- isolated neutral Mg–Cl atom pair, most stable electronic state found within the spin-unrestricted approach: scalar-relativistic r²SCAN spin-squared expectation value ⟨S²⟩ at 0.9 Å 0.76, spin-squared expectation value ⟨S²⟩ at 1 Å 0.76, spin-squared expectation value ⟨S²⟩ at 1.1 Å 0.75, spin-squared expectation value ⟨S²⟩ at 1.2 Å 0.75, spin-squared expectation value ⟨S²⟩ at 1.3 Å 0.75, spin-squared expectation value ⟨S²⟩ at 1.4 Å 0.75
- a-SiO2 functionalized with OH at 4.1 groups/nm², C atom (in C4H11OSi; bonded to 2 H, O and C) of the adsorbed product of the step O-H* + SiMe3(OEt) → O-SiMe2(OEt)* + CH4, coverage = 0.69/nm2: r²SCAN on r²SCAN+rVV10 geometries (remark: one small patch, and a learned potential made the glass; the surface is metastable, as it has a lower form; the product may have lower forms) Bader atomic charge q(C) in the electronic ground state 0.47 e, net Bader charge of the core-ionized carbon atom, core-hole charge included -0.60 e, adsorbate Bader electron gain in the core-hole state (overstates charge transfer) 0.07
- reaction Rh(C2H4)2(acac)(g) + 3 Zn(C2H5)2(g) → Rh(s) + 3 Zn(g) + 19/2 C2H4(g) + 2 CO(g) + 7/2 H2(g), acac: acetylacetonate: CCSD(T) with measured sublimation enthalpies ΔH(298 K) of reaction 8.61 eV
- wurtzite ZnO (P63mc), B on Zn's site, with the pure elements as reservoirs: rev-vdW-DF2 with HSE06 band edges (remark: not checked against measurements) defect formation energy at mid-gap -2.38 eV, most stable charge state with the Fermi level at midgap 1 e
- amorphous Si3N4, surface groups: 4.3 NH2/nm² + 4.3 NH/nm², reaction [C5H7O2]* + Ru(PhEt)(Et-chd) → [C5H7O2]Ru(PhEt)* + Et-chd (Ru(PhEt)(Et-chd) = (1-ethyl-1,4-cyclohexadiene)(ethylbenzene)ruthenium) at a full inhibitor layer of acetylacetone (enol) (bound by Hacac + NH2* → C5H7O2* + NH3; 3.4 per nm²), 1.16 nm² surface unit cell, gas-phase pressure of 10 Pa: transition-state theory on optB88-vdW//r²SCAN+rVV10 (remark: not checked against measurements; crowded by its periodic images; from a constrained structure, not a true saddle; its edge-sharing tetrahedra may be unusually reactive; one patch of a glass that a learned potential made; the products lie above the transition state; the slab has a lower form; with estimated vibrations) Arrhenius activation energy of the surface reaction starting from the adsorbed state at 250 °C 2.17 eV, log10 of the rate constant from the adsorbed state in s⁻¹ at 250 °C -5.4
- substitutional I at a top-layer Si site of Co/Si-terminated CoSi2(110), optimized geometry has I off its nominal site: rev-vdW-DF2 (remark: this method missed its lab check on pure metals) I_Si defect formation energy with chemical potentials fixed by gas-phase HI minus ½ H2 for I and the elemental solid for Si -0.53 eV, segregation energy relative to the equivalent site 3.8 Å below the surface (negative if this site is favored) -3.91 eV
- clean (0001) facet of Ru, reaction HfCp(NMe2)3 → C11H22HfN3* + H* (by C-H scission; HfCp(NMe2)3 = (cyclopentadienyl)tris(dimethylamido)hafnium) at a full inhibitor layer of aniline (bound by aniline → C6H6N* + ½ H2; 1.9 per nm²), 1.57 nm² surface unit cell, gas-phase pressure of 10 Pa: transition-state theory on rev-vdW-DF2//r²SCAN+rVV10 (remark: not checked against measurements; with estimated vibrations) Arrhenius activation energy of the surface reaction starting from the adsorbed state at 250 °C 0.48 eV, log10 of the rate constant from the adsorbed state in s⁻¹ at 250 °C 3.7, log kb (base 10, backward reaction, s⁻¹) at 250 °C 5.2, log10 of the reaction probability at 250 °C -7.4
- B-Ta2O5 (C2/c, #15), platinum at an interstitial site, each chemical potential set to the energy per atom of the pure element: HSE06 hybrid DFT (remark: a lower state may be missing; a hybrid suits this metal reservoir poorly; not checked against measurements) defect formation energy at mid-gap 1.92 eV, most stable charge state with the Fermi level at midgap 4 e, defect formation energy of the +5 charge state for EF at the valence band edge -7.99 eV, defect formation energy of the +4 charge state for EF at the valence band edge -7.60 eV, defect formation energy of the +2 charge state for EF at the valence band edge -2.35 eV, defect formation energy of the 0 charge state for EF at the valence band edge 3.44 eV
- near-interface oxygen vacancy in a-SiO2/a-InGaZnO4, structural model 2, a-SiO2 side, 2.9 Å from interface 1, site with 2 Si nearest neighbors, Fermi level at the valence band maximum of a-InGaZnO4, O2 molecule reference: r2SCAN meta-GGA (remark: one site in one model; the defect moves or rebonds away from this site; not converged with the cell's size; not checked against measurements) ΔHf (q = +1) 2.15 eV
- the first transition state in the aqueous cleavage of the Y-O bond of Y(OH)F(H2O)-OY(OH)2(H2O) (a cluster model of Y2O3) by HCl, 3 further explicit waters, etchant at 1 mol/L, its parts already together, a path on which the metal first binds the new group; at this point: Y-Cl forms: B3LYP-D4/C-PCM Y–O distance to the leaving group 2.235 angstrom, magnitude of the imaginary frequency ν‡ 74 cm^-1, length of the partially formed Y-Cl bond 3.674 angstrom, bond angle between the attacking and departing groups 63 °
- Al-doped tetragonal (P42/nmc) HfO2 with Al on 6.25% of cation sites and compensating vacancies on 1.56% of O sites, epitaxial constraint: polar phase (001), biaxial strain -1%, orientation of lowest energy for this phase, 1 SQS, Hf30Al2O63: DFT-LDA (remark: the same calculation in r2SCAN+rVV10 missed its lab check; the tetragonal cell is distorted, and is tetragonal only on average) direction-averaged clamped-strain static permittivity 27.3, clamped out-of-plane static dielectric constant with the c axis lying in the film plane 31.1, lowest principal static dielectric constant at constant strain 20.2, intermediate principal value of the clamped static dielectric tensor 28.8, maximum principal static dielectric constant, strain-clamped 33.1
- gas-phase dissociation APTES → CH3CH2OSi(CH2CH2)(OCH2CH3)2 + CH2NH2, parent molecule: (3-aminopropyl)triethoxysilane: ωB97M-V//ωB97X-D3(BJ) (remark: not checked against measurements) bond dissociation energy (BDE) at 0 K 3.38 eV
- Si, complex of a zinc substitutional and copper at an interstitial site, charge 0, spin 1/2, about Cs symmetry, nucleus: Si with 4 Si at 2.36 to 2.37 Å, 3.82 Å from the atom with the most spin, mean of 2 alike: r²SCAN on HSE06 geometries atomic spin population (Voronoi partitioning) 0.027 electrons
- monoclinic ScAl7N8 (Cm, #8), titanium incorporated on the aluminum sublattice, ordered-alloy cell, site 2a, N coordination number 4, mean interatomic distance to these N atoms 1.91 Å: r²SCAN with HSE06 band edges (remark: less sure for a partly filled d or f shell; the host's gap may be too narrow; this method missed its lab check) trap level Et − Ev (+/0) 3.76 eV, donor ionization energy (+/0) 1.58 eV, acceptor ionization energy (0/-) 4.72 eV, trap depth Ec − Et (0/-) 0.63 eV
- O-doped monolayer MoS2, O substituting for S at 5.7 nm⁻², reaction S(surface) + 1/2 O2(g) → O(surface) + 1/2 S2(g), 1.40 nm^2 surface supercell: r²SCAN+rVV10 (remark: not checked against measurements) mean ΔE_rxn from zero up to this coverage -0.42 eV
- free pair of neutral zinc atoms, lowest-energy state found, zero impact parameter, as a function of c.m. collision energy: scalar-relativistic MP2 (remark: not checked against measurements) minimum interatomic separation R_min in a collision at 1 eV 2.119 angstrom, minimum interatomic separation R_min in a collision at 3 eV 1.834 angstrom, minimum interatomic separation R_min in a collision at 10 eV 1.528 angstrom, minimum interatomic separation R_min in a collision at 30 eV 1.263 angstrom, minimum interatomic separation R_min in a collision at 100 eV 1.005 angstrom, minimum interatomic separation R_min in a collision at 300 eV 0.781 angstrom
- bare α-Al2O3(0001), ordered monolayer of the thiol C12H10S (R-SH → RS* + H*, R = biphenyl-4-yl, H* on a surface anion), 3.41 molecules per nm², 2 per cell: rev-vdW-DF2 (remark: not checked against measurements) reaction energy per molecule relative to the uncoated surface and gas-phase molecules (negative = favorable) -1.96 eV, reaction energy per unit area relative to the uncoated surface and gas-phase molecules (negative = favorable) -6.7 eV/nm²
- amorphous In-Ga-Zn oxide (In:Ga:Zn = 3:1:1), O atom (bonded to 2 In and 2 Ga; 2.96 Å from the defect) at interstitial H (charge -1; as a hydroxyl; nearest metals Ga at 2.5 Å, In at 2.7 Å, In at 3.0 Å, In at 3.0 Å and In at 3.3 Å): HSE06 on r²SCAN geometries (remark: such values missed their lab check; a learned potential made the glass; it may ionize in a larger cell; metals trap two of the electrons, and in HSE06 such forms are almost never as stable as charge +1; includes a lasting rearrangement of the glass) ¹⁷O quadrupolar coupling constant C_Q 3.47 MHz
- orthorhombic Y3Ir (Pnma, #62), r2SCAN cell and atomic positions, with b > a > c: r²SCAN with spin–orbit coupling resistivity–mean free path product for transport along a, constant-λ approximation 74.1 ×10⁻¹⁶ Ω m², (ρ₀λ)_b, constant mean free path 71.8 ×10⁻¹⁶ Ω m², (ρ₀λ)_c, constant mean free path 64.2 ×10⁻¹⁶ Ω m², ρ×λ figure of merit (constant mean free path, from the isotropic average of the conductivity tensor) 69.8 ×10⁻¹⁶ Ω m²
- tetragonal CuAl2 (I4/mcm, #140), tantalum incorporated on the copper sublattice: RPBE (remark: not checked against measurements) relative formation energy of Ta (most stable site = 0) under extreme Cu-rich conditions, at which a native defect forms at no energy cost 1.72 eV, relative formation energy of Ta (most stable site = 0) under extreme Al-rich conditions, at which a native defect forms at no energy cost 0.58 eV, formation energy above that of the most favorable Ta site, for chemical potentials at the middle of their allowed range 1.15 eV
- SiHCl3 on Si-terminated Mo3Si(110): rev-vdW-DF2 (remark: this method missed its lab check) energy of adsorption (negative = exothermic) -0.49 eV, formation energy taking HCl(g), SiH4(g) and H2(g) as reference states -2.91 eV
- La-doped 180° (010) domain wall (La on the Hf site) in the polar orthorhombic Pca2_1 phase of Hf0.5Zr0.5O2, with the tetragonal pattern reversed and the polar layers in register, which is locally Pbca, cations ordered in planes that alternate along c, at +1% biaxial strain across the polar axis, charge -1, defect at (0, 0, 0) of the non-polar parent's cell, one defect per 53 Å² of wall, wall moving with oxygen crossing the cation plane: r²SCAN on r²SCAN+rVV10 geometries (remark: not checked against measurements; uncorrected for its images' field, which can attract the wall) ΔE‡ of the domain-wall step through the defect, easier direction 0.841 eV, energy barrier for the domain wall to step through the defect in the harder direction 0.908 eV, maximum cumulative energy rise as the domain wall passes the defect, easier direction 0.912 eV, highest overall energy barrier for domain-wall motion past the defect in the harder direction 0.989 eV
- amorphous In-Ga-Zn oxide (In:Ga:Zn = 2:1:3), O atom (bonded to 2 In and 2 Zn; to 1 In and 2 Zn without the defect; 3.39 Å from the defect) at interstitial H (charge +1; as a hydroxyl; nearest metals Zn at 2.3 Å, Zn at 2.3 Å, Zn at 2.7 Å, Zn at 2.7 Å and Ga at 2.8 Å): LAK on r²SCAN geometries (remark: such values missed their lab check; a learned potential made the glass) ¹⁷O quadrupolar coupling constant C_Q -2.00 MHz
- amorphous indium gallium zinc oxide with an atomic ratio of In:Ga:Zn = 1:3:6, Ga atom (with a share of the trapped electrons; neighbours O at 1.82, 1.90 and 1.91 Å; nearest metal Ga at 2.35 Å; 6.42 Å from the defect) at interstitial H (charge -1; as a hydroxyl; nearest metals Zn at 2.3 Å, Zn at 2.4 Å, Ga at 2.4 Å, Zn at 2.7 Å and Zn at 2.9 Å): LAK ΔSCF on r²SCAN geometries (remark: not checked against measurements; a learned potential made the glass; metals trap two of the electrons, and in HSE06 such forms are almost never as stable as charge +1; without the cell's charged background, about 0.2 eV higher per unit of positive charge) Ga 2p chemical shift in binding energy, referenced to the average of all Ga sites in the defect-free film -0.38 eV
- amorphous HfO2 between W(110) electrodes with 6.2 more O per nm², W atom (bonded to 1 O at 2.10 Å and 9 W at 2.57 to 3.15 Å; in the electrode's outer plane) in a stack: r2SCAN meta-GGA (remark: one small model of the interface; the stack has a lower, rebuilt form) net atomic charge of W from Bader analysis of the ground state 0.23 e
- Cu2O(100) with 5.6 bridging OH per nm² (a model of copper's native oxide), reaction O-H* + RuO4 → O-RuO3(OH)*, 1.43 nm² cell: optB88-vdW//r²SCAN+rVV10 (remark: r2SCAN+rVV10 missed its lab check on barriers; a lower path may exist; a structure isn't fully relaxed; its electronic state is in doubt; the path was followed in a higher electronic state) ΔETS (vs. separated reactants) -0.75 eV
- gaseous SiFBr2, name: dibromofluorosilyl radical: CCSD(T)//ωB97X-D3(BJ) adiabatic ionisation potential (AIP) 7.88 eV
- cubic Li2Pd3B (P4332, #212), relaxed using the r2SCAN functional: HSE06 hybrid DFT ρ₀λ product (constant mean free path approximation) 23.8 ×10⁻¹⁶ Ω m²
- amorphous InGaZnO4 quenched at 270 K/ps, In atom (with a share of the trapped electrons; neighbours O at 2.10, 2.17, 2.20 and 2.34 Å; nearest metal In at 2.80 Å; 3.9 Å from the defect) at interstitial H (charge -1; as a hydroxyl; nearest metals Zn at 2.5 Å, In at 2.7 Å, Ga at 2.9 Å, In at 3.0 Å and In at 3.0 Å): r2SCAN meta-GGA (remark: not checked against measurements; a learned potential made the glass; it may ionize in a larger cell; metals trap two of the electrons, and in HSE06 such forms are almost never as stable as charge +1; without the cell's charged background, about 0.2 eV higher per unit of positive charge; with the core hole its sign may differ) In 1s binding energy shift without final-state effects, relative to the In average in the defect-free film 0.10 eV, initial-state indium 1s core-electron binding energy minus that of the same atom without the defect 0.16 eV
- the gas-phase ion-pair formation e⁻ + WCl → W⁺ + Cl⁻ + e⁻: PBE0-D3(BJ)//ωB97X-D3(BJ) (remark: not checked against measurements; includes a large, rough spin-orbit shift) thermochemical threshold at 0 K 8.48 eV
- gaseous HNSi, name: iminosilylene: ωB97M-V//ωB97X-D3(BJ) (remark: more diffuse functions might bind the anion more; the ion is at best metastable) adiabatic EA -0.32 eV
- gaseous HfI(NMe2)3, name: tris(dimethylamido)iodohafnium: PBE0-D3(BJ)//ωB97X-D3(BJ) (remark: not checked against measurements) IP_vert 7.74 eV, adiabatic ionisation potential (AIP) 7.32 eV